PdAu4 in C2/m was studied in EAM (force field), where its lowest q = 0 optical phonon frequency ν$_{opt}$ (minus sign if imaginary) equals 61.21 cm-1.
orthorhombic As1 In3 P2 in Imm2 was studied in GGA-PBE, where its lowest q = 0 optical phonon frequency ν$_{opt}$ (minus sign if imaginary) equals 57.14 cm-1.
Within DFT-LDA, Sn3S2Se4 in C2/m is found to have a lowest q = 0 optical phonon frequency ν$_{opt}$ (minus sign if imaginary) of 57.75 cm-1.
monoclinic Co1 Ge1 Ni1 Si1 in P2$_{1}$ was studied in SevenNet-l3i5 (machine-learned potential), where its lowest q = 0 optical phonon frequency ν$_{opt}$ (minus sign if imaginary) equals 119.4 cm-1.
rhombohedral Cd1 S4 Te1 Zn4 in R3m was studied in Stillinger-Weber (force field), where its lowest q = 0 optical phonon frequency ν$_{opt}$ (minus sign if imaginary) equals 48.80 cm-1.
Within PET-MAD-S 1.6+D3(BJ) (machine-learned potential), monoclinic Al1 Ga3 N2 P2 in Cm is found to have a lowest q = 0 optical phonon frequency ν$_{opt}$ (minus sign if imaginary) of 112.0 cm-1.
monoclinic Hf1 Pt1 S2 Se2 in Pm was studied in optB88-vdW, where its lowest q = 0 optical phonon frequency ν$_{opt}$ (minus sign if imaginary) equals 66.69 cm-1.
Within SevenNet-l3i5 (machine-learned potential), monoclinic Ge4 Se3 Sn2 Te3 in Cm is found to have a lowest q = 0 optical phonon frequency ν$_{opt}$ (minus sign if imaginary) of 42.12 cm-1.
NiCu2Al in P3m1 was studied in MACE-MPA-0 (machine-learned potential), where its lowest q = 0 optical phonon frequency ν$_{opt}$ (minus sign if imaginary) equals 91.94 cm-1.
Within Stillinger-Weber (force field), Zn3SeTe2 in Imm2 is found to have a lowest q = 0 optical phonon frequency ν$_{opt}$ (minus sign if imaginary) of 76.57 cm-1.
Within GGA-PBE, orthorhombic B2 Co1 Ni1 in Pmc2$_{1}$ is found to have a lowest q = 0 optical phonon frequency ν$_{opt}$ (minus sign if imaginary) of 183.4 cm-1.
Within GGA-PBEsol, trigonal C1 Ge1 Pb1 Si1 in P3m1 is found to have a lowest q = 0 optical phonon frequency ν$_{opt}$ (minus sign if imaginary) of 62.15 cm-1.
monoclinic Mo1 Se1 Te1 in C2/m was studied in PET-MAD-S 1.6+D3(BJ) (machine-learned potential), where its lowest q = 0 optical phonon frequency ν$_{opt}$ (minus sign if imaginary) equals 19.73 cm-1.
Within GGA-PBE, rhombohedral As2 In5 P1 Sb2 in R3m is found to have a lowest q = 0 optical phonon frequency ν$_{opt}$ (minus sign if imaginary) of 26.92 cm-1.
Within GGA-PBE, trigonal Al1 Cl1 Cu1 N1 in P3m1 is found to have a lowest q = 0 optical phonon frequency ν$_{opt}$ (minus sign if imaginary) of 56.33 cm-1, a relative permittivity ε$_{r}$ (electronic contribution, averaged over directions) of 5.658 and a long-wavelength index of refraction (isotropic average) of 2.379.
trigonal Ge2 Se1 Sn1 Te2 in P3m1 was studied in GGA-PBE, where its lowest q = 0 optical phonon frequency ν$_{opt}$ (minus sign if imaginary) equals 48.37 cm-1.
Within PET-MAD-S 1.6 (machine-learned potential), orthorhombic Hf1 S4 Sn1 in Imma is found to have a lowest q = 0 optical phonon frequency ν$_{opt}$ (minus sign if imaginary) of 49.63 cm-1.
Within EAM (force field), monoclinic Au2 Cu1 Pt3 in C2/m is found to have a lowest q = 0 optical phonon frequency ν$_{opt}$ (minus sign if imaginary) of 64.18 cm-1.
trigonal Al3 Au1 Co1 in P3m1 was studied in EAM (force field), where its lowest q = 0 optical phonon frequency ν$_{opt}$ (minus sign if imaginary) equals 79.98 cm-1.
Within PBEsol+D3, ZnGeBr6 in R3 is found to have a lowest q = 0 optical phonon frequency ν$_{opt}$ (minus sign if imaginary) of 66.16 cm-1.
A 2D slab of PbFCl-type SrFI (2 layers) was studied in PBE+D3(BJ), where its lowest q = 0 optical phonon frequency ν$_{opt}$ (minus sign if imaginary) equals 16.19 cm-1.
Within PET-OMat-S (machine-learned potential), hexagonal Ni2 S1 Se1 in P-6m2 is found to have a lowest q = 0 optical phonon frequency ν$_{opt}$ (minus sign if imaginary) of 96.79 cm-1.
tetragonal C1 Hf1 N1 Ti1 in P4/mmm was studied in GGA-PBEsol, where its lowest q = 0 optical phonon frequency ν$_{opt}$ (minus sign if imaginary) equals 224.0 cm-1.
Na3Cl2Br in P-6m2 was studied in MACE-MPA-0 (machine-learned potential), where its lowest q = 0 optical phonon frequency ν$_{opt}$ (minus sign if imaginary) equals 49.27 cm-1.
Fe4Ni in Fmmm was studied in PET-OMat-S (machine-learned potential), where its lowest q = 0 optical phonon frequency ν$_{opt}$ (minus sign if imaginary) equals 50.26 cm-1.
monoclinic Au1 Cu3 Sn4 in C2/m was studied in PET-OMat-S (machine-learned potential), where its lowest q = 0 optical phonon frequency ν$_{opt}$ (minus sign if imaginary) equals 51.41 cm-1.
Within GGA-PBE, CuGaAsCl in Cc is found to have a lowest q = 0 optical phonon frequency ν$_{opt}$ (minus sign if imaginary) of 54.06 cm-1.
Within PET-OMat-S (machine-learned potential), orthorhombic Al1 Co2 Ir1 Ti2 in Amm2 is found to have a lowest q = 0 optical phonon frequency ν$_{opt}$ (minus sign if imaginary) of 136.3 cm-1.
orthorhombic Ag1 Al1 Co4 Ti2 in Cmmm was studied in PET-OMat-S (machine-learned potential), where its lowest q = 0 optical phonon frequency ν$_{opt}$ (minus sign if imaginary) equals 97.16 cm-1.
Within PET-OMat-S (machine-learned potential), TiCrO4 in Cmmm is found to have a lowest q = 0 optical phonon frequency ν$_{opt}$ (minus sign if imaginary) of -254.3 cm-1.
LiCuS in P42/mmc was studied in GGA-PBEsol, where its lowest q = 0 optical phonon frequency ν$_{opt}$ (minus sign if imaginary) equals 61.01 cm-1.
Within GGA-PBE, rhombohedral C2 Si1 Zr1 in R3m is found to have a lowest q = 0 optical phonon frequency ν$_{opt}$ (minus sign if imaginary) of 135.2 cm-1.